At the hybrid DFT (HSE06) level, an O vacancy near the interface of amorphous La2O3 on amorphous HfO2 (4.3 Å into the amorphous HfO2 from interface 1, at a site bonded to 3 Hf) (remark: one site in one model; this method missed its lab check; includes rebonding) shows a vertical level above valence band of amorphous La2O3 (charge +1 to 0) of 4.12 eV, a relaxation energy after the vertical transition (charge +1 to 0) of 0.97 eV, a vertical level above valence band of amorphous La2O3 (charge 0 to +1) of 2.13 eV, a relaxation energy after the vertical transition (charge 0 to +1) of 1.01 eV and a mass-weighted displacement ΔQ between the charge states (+1/0) of 6.6 amu^½ Å.